Computed values

Task: estimate the r2SCAN result for orthorhombic indium gallium nitride InGaN2 (#33).
Answer: largest squared coupling factor of the longitudinal thickness mode 3.0 %, maximum longitudinal piezoelectric coefficient d33 5.0 pC/N, maximum longitudinal piezoelectric constant e33 1.03 C m⁻², maximum e31,f 0.90 C m⁻², maximum piezoelectric voltage constant g33 42.2 mV m/N and highest thin-film figure of merit for energy harvesting (e31,f²/ε) 7.0 GPa

Q: What does r2SCAN give for trigonal BaGeTeO6 (#149)?
A: The largest squared coupling factor of the longitudinal thickness mode is 0.0 %, the maximum longitudinal piezoelectric coefficient d33 is 1.0 pC/N, the maximum longitudinal piezoelectric constant e33 is 0.09 C m⁻², the maximum e31,f is 0.16 C m⁻², the maximum piezoelectric voltage constant g33 is 11.0 mV m/N and the highest thin-film figure of merit for energy harvesting (e31,f²/ε) is 0.3 GPa.

Q: What does r2SCAN give for orthorhombic sodium lithium bromide NaLi2Br3 (#36)?
A: The largest squared coupling factor of the longitudinal thickness mode is 20.9 %, the maximum longitudinal piezoelectric coefficient d33 is 73.4 pC/N, the maximum longitudinal piezoelectric constant e33 is 0.48 C m⁻², the maximum piezoelectric voltage constant g33 is 815.8 mV m/N, the hydrostatic piezoelectric strain constant is 12.6 pC/N and the maximum shear piezoelectric coefficient is 85.7 pC/N.

Task: estimate the r2SCAN result for ferroelectric LiNbO3 (#161).
Answer: largest squared coupling factor of the longitudinal thickness mode 28.5 %, maximum longitudinal piezoelectric coefficient d33 42.6 pC/N, maximum longitudinal piezoelectric constant e33 4.77 C m⁻², maximum e31,f 4.57 C m⁻², maximum piezoelectric voltage constant g33 75.3 mV m/N and highest thin-film figure of merit for energy harvesting (e31,f²/ε) 48.3 GPa